Calculated properties

Calculations on Tc on Hf's site in baddeleyite-type HfO2 (charge +1, spin 1, about C1 symmetry, nucleus: O with 1 Tc at 2.13 Å, 3 Hf at 2.19 to 2.27 Å and 2 O at 2.42 to 2.44 Å, 2.13 Å from the atom with the most spin) with PBEsol on HSE06 geometries yield a ¹⁷O A_iso of 0.86 MHz, an anisotropic part b of the ¹⁷O hyperfine interaction (A∥ = a_iso + 2b) of 2.43 MHz, a ¹⁷O quadrupole coupling constant of -3.94 MHz and a local spin population from Voronoi analysis of 0.012 electrons.
With r2SCAN, we obtain for Pb_Al in luzonite Ga3AlAs4 (chemically ordered alloy) a Bader charge of the Pb atom in charge state +1 of 0.60 e and a Bader charge of the Pb atom in charge state 0 of 0.58 e.
Calculations on Si diffusion along the coincidence interface of Rh(111) with Si-terminated 3C-SiC(111) (4:3 heterointerface supercell, azimuthal angle 30°, misfit strain of 0.7% and 0.7% accommodated in SiC) with RPBE (remark: the same calculation in r2SCAN missed its lab check; an idealized interface) yield an energy difference between substitutional Si and the most stable state of Si there of 0.00 eV, an energy of the Si–vacancy complex on Rh sites above the most stable Si configuration there of 1.29 eV and a Si interstitial(cy) energy relative to the Si ground-state configuration there of 1.75 eV.
With transition-state theory with Eckart tunneling on ωB97M-V//ωB97X-D3(BJ), we obtain for the homogeneous gas-phase protolytic reaction between MoCl3F and HF producing MoCl2F2 and HCl (remark: this method missed its lab check on rates) a common logarithm of the limiting high-pressure reaction probability per collision at 100 °C of -9.3, a common logarithm of the limiting high-pressure reaction probability per collision at 200 °C of -8.2, a common logarithm of the limiting high-pressure reaction probability per collision at 300 °C of -7.4 and a common logarithm of the limiting high-pressure reaction probability per collision at 400 °C of -6.8.